First-principles data

interstitial O near the interface of SiO2 on the polar faces of Al0.25Ga0.75N, 5.1 Å into the Al0.25Ga0.75N from interface 2, the N face, (000-1), of Al0.25Ga0.75N against SiO2, bonded to 2 Al + 2 Ga at charge +2, bonded to 3 Al at charge -2
functional: HISS
remark: one site in one model; shallow levels aren't counted; includes a wider rearrangement of the stack; the defect moves or rebonds away from this site
lowest-energy charge state with the Fermi level at the Al₀.₂₅Ga₀.₇₅N valence band edge: 2 e
equilibrium charge state with E_F at the conduction band edge of Al₀.₂₅Ga₀.₇₅N: -2 e

nitrogen-vacancy–chlorine complex near the interface of Al₂O₃-capped Al₀.₂₅Ga₀.₇₅N(0001), 1.5 Å from the Al₂O₃/Ga-face Al₀.₂₅Ga₀.₇₅N(0001) interface (interface 1), on the Al₀.₂₅Ga₀.₇₅N side
functional: TASK
remark: one site in one model; shallow levels aren't counted
lowest-energy charge state with the Fermi level at the Al₀.₂₅Ga₀.₇₅N valence band edge: 2 e
equilibrium charge state with E_F at the conduction band edge of Al₀.₂₅Ga₀.₇₅N: 0.00 e